We ran r2SCAN+rVV10 on layered hexagonal ZnO, held flat, with Zr substituted on 2.08% of cation sites and 2.08% of cation sites left vacant for charge compensation (fully relaxed Zn46ZrO48 supercell, one special quasi-random structure) and found that its mean Bader charge of Zn is 1.31 e, its mean Bader charge of Zr is 2.58 e and its mean Bader charge of O is -1.31 e. When zinc blende Zn0.67Mg0.33O doped with Ga on 8.33% of cation sites, charge-compensated by cation vacancies on 4.17% of cation sites (fully relaxed Zn26Mg16Ga4O48 supercell, one special quasi-random structure) is calculated with r2SCAN+rVV10, the mean Bader charge of Zn is 1.27 e, the mean Bader charge of Mg is 1.73 e, the mean Bader charge of Ga is 1.90 e and the mean Bader charge of O is -1.42 e. We ran r2SCAN+rVV10 on layered hexagonal (held flat) Zn0.67Mg0.33O with Se on 2.08% of the anion sites (fully relaxed Zn32Mg16O47Se supercell, one special quasi-random structure) and found that its mean Bader charge of Zn is 1.29 e, its mean Bader charge of Mg is 1.74 e, its mean Bader charge of O is -1.45 e and its mean Bader charge of Se is -0.99 e.